When Ru7Rh2Pt5 (P3m1, trigonal) is calculated with PBEsol, the V/N is 14.0 Å³/atom.
We ran PBE+D3(BJ) on Ga2SeS (P63mc, hexagonal) (-1% (0001) biaxial strain) and found that its V/N is 22.6 Å³/atom.